First-principles data

compound & symmetry & case & method & remark & result \\
\hline
Bi6O8S & R-3 & holes & HSE06+SOC & - & Seebeck coefficient at 900 K (doping 1e+18 per cm³) 790 μV/K; Seebeck coefficient at 900 K (doping 1e+19 per cm³) 592 μV/K; Seebeck coefficient at 900 K (doping 1e+20 per cm³) 394 μV/K; Seebeck coefficient at 900 K (doping 1e+21 per cm³) 196 μV/K \\
strontium hypophosphite & C2/c & hole transport & r2SCAN+SOC & - & Seebeck coefficient at 900 K (doping 1e+18 per cm³) 823 μV/K; Seebeck coefficient at 900 K (doping 1e+19 per cm³) 625 μV/K; Seebeck coefficient at 900 K (doping 1e+20 per cm³) 427 μV/K; Seebeck coefficient at 900 K (doping 1e+21 per cm³) 229 μV/K \\
In$_2$SiTe & I-42d & negative charge carriers (e⁻) & r2SCAN+SOC & The undoped crystal's own electrons and holes change the coefficient by 10 μV/K or more up to 10¹⁸ per cm³ at 900 K, and the second set's often at heavier doping and lower temperature too. Those values hang on the gap, and on giving electrons and holes the same relaxation time. r2SCAN usually makes a gap too narrow. HSE06 gives these bands a gap of 0.98 eV & Seebeck coefficient at 900 K (doping 1e+18 per cm³) -425 μV/K; Seebeck coefficient at 900 K (doping 1e+19 per cm³) -285 μV/K; Seebeck coefficient at 900 K (doping 1e+20 per cm³) -198 μV/K \\
C12H12Br2CdN2O2 & P-1 & electrons & r2SCAN+SOC & - & Seebeck coefficient at 900 K (doping 1e+18 per cm³) -708 μV/K; Seebeck coefficient at 900 K (doping 1e+19 per cm³) -509 μV/K; Seebeck coefficient at 900 K (doping 1e+20 per cm³) -310 μV/K; Seebeck coefficient at 900 K (doping 1e+21 per cm³) -106 μV/K \\
CsLi$_2$O$_3$H$_3$ & P2$_1$/m & negative charge carriers (e⁻) & r2SCAN+SOC & - & Seebeck coefficient at 900 K (doping 1e+18 per cm³) -552 μV/K; Seebeck coefficient at 900 K (doping 1e+19 per cm³) -355 μV/K; Seebeck coefficient at 900 K (doping 1e+20 per cm³) -171 μV/K \\
PbSb2O6-type CaSb2O6 & P-31m & holes & HSE06+SOC & The holes are so heavy that they may hop rather than move in bands, which the calculation assumes & Seebeck coefficient at 900 K (doping 1e+18 per cm³) 901 μV/K; Seebeck coefficient at 900 K (doping 1e+19 per cm³) 703 μV/K; Seebeck coefficient at 900 K (doping 1e+20 per cm³) 504 μV/K; Seebeck coefficient at 900 K (doping 1e+21 per cm³) 307 μV/K \\
ZrCs$_2$Se$_3$ & Cmcm & negative charge carriers (e⁻) & r2SCAN+SOC & - & Seebeck coefficient at 900 K (doping 1e+18 per cm³) -673 μV/K; Seebeck coefficient at 900 K (doping 1e+19 per cm³) -475 μV/K; Seebeck coefficient at 900 K (doping 1e+20 per cm³) -275 μV/K; Seebeck coefficient at 900 K (doping 1e+21 per cm³) -66 μV/K \\
arsenopyrite-type iridium pernitride & - & hole transport & r2SCAN+SOC & The undoped crystal's own electrons and holes change the coefficient by 10 μV/K or more up to 10¹⁹ per cm³ at 600 K and up to 10²⁰ at 900 K, and the second set's often at heavier doping and lower temperature too. Those values hang on the gap, and on giving electrons and holes the same relaxation time. r2SCAN usually makes a gap too narrow. HSE06 gives these bands a gap of 1.10 eV & Seebeck coefficient at 900 K (doping 1e+18 per cm³) 202 μV/K; Seebeck coefficient at 900 K (doping 1e+19 per cm³) 246 μV/K; Seebeck coefficient at 900 K (doping 1e+20 per cm³) 309 μV/K; Seebeck coefficient at 900 K (doping 1e+21 per cm³) 158 μV/K \\
TmAgTe2 & P-421m & holes & hybrid DFT (HSE06) & - & Seebeck coefficient at 900 K (doping 1e+18 per cm³) 568 μV/K; Seebeck coefficient at 900 K (doping 1e+19 per cm³) 374 μV/K; Seebeck coefficient at 900 K (doping 1e+20 per cm³) 210 μV/K; Seebeck coefficient at 900 K (doping 1e+21 per cm³) 117 μV/K \\
kesterite ZnAg$_2$SiSe$_4$ & - & hole transport & r2SCAN+SOC & - & Seebeck coefficient at 900 K (doping 1e+18 per cm³) 783 μV/K; Seebeck coefficient at 900 K (doping 1e+19 per cm³) 588 μV/K; Seebeck coefficient at 900 K (doping 1e+20 per cm³) 390 μV/K; Seebeck coefficient at 900 K (doping 1e+21 per cm³) 193 μV/K \\
In$_2$ZnSeS$_3$ & P2/m & hole transport & HSE06+SOC & - & Seebeck coefficient at 900 K (doping 1e+18 per cm³) 677 μV/K; Seebeck coefficient at 900 K (doping 1e+19 per cm³) 479 μV/K; Seebeck coefficient at 900 K (doping 1e+20 per cm³) 288 μV/K; Seebeck coefficient at 900 K (doping 1e+21 per cm³) 130 μV/K \\
Ba$_2$SrAs$_2$O$_8$ & R-3m & hole transport & r2SCAN+SOC & - & Seebeck coefficient at 900 K (doping 1e+18 per cm³) 840 μV/K; Seebeck coefficient at 900 K (doping 1e+19 per cm³) 642 μV/K; Seebeck coefficient at 900 K (doping 1e+20 per cm³) 443 μV/K; Seebeck coefficient at 900 K (doping 1e+21 per cm³) 247 μV/K \\
Zn$_2$MgS$_3$ & Cmc2$_1$ & negative charge carriers (e⁻) & HSE06+SOC & - & Seebeck coefficient at 900 K (doping 1e+18 per cm³) -448 μV/K; Seebeck coefficient at 900 K (doping 1e+19 per cm³) -255 μV/K; Seebeck coefficient at 900 K (doping 1e+20 per cm³) -96 μV/K \\
SnBa$_2$SbAs & P2$_1$/m & negative charge carriers (e⁻) & HSE06+SOC & - & Seebeck coefficient at 900 K (doping 1e+18 per cm³) -163 μV/K; Seebeck coefficient at 900 K (doping 1e+19 per cm³) -212 μV/K; Seebeck coefficient at 900 K (doping 1e+20 per cm³) -134 μV/K \\
rock-salt ScN & Fm-3m & electrons & r2SCAN+SOC & The undoped crystal's own electrons and holes change the coefficient by 10 μV/K or more up to 10¹⁹ per cm³ at 600 K and up to 10¹⁹ at 900 K, and the second set's often at heavier doping and lower temperature too. Those values hang on the gap, and on giving electrons and holes the same relaxation time. r2SCAN usually makes a gap too narrow. HSE06 gives these bands a gap of 0.91 eV & Seebeck coefficient at 900 K (doping 1e+18 per cm³) -94 μV/K; Seebeck coefficient at 900 K (doping 1e+19 per cm³) -174 μV/K; Seebeck coefficient at 900 K (doping 1e+20 per cm³) -205 μV/K; Seebeck coefficient at 900 K (doping 1e+21 per cm³) -73 μV/K \\
SnMgAg$_2$Te$_4$ & I-4 & hole transport & HSE06+SOC & - & Seebeck coefficient at 900 K (doping 1e+18 per cm³) 564 μV/K; Seebeck coefficient at 900 K (doping 1e+19 per cm³) 428 μV/K; Seebeck coefficient at 900 K (doping 1e+20 per cm³) 240 μV/K; Seebeck coefficient at 900 K (doping 1e+21 per cm³) 96 μV/K \\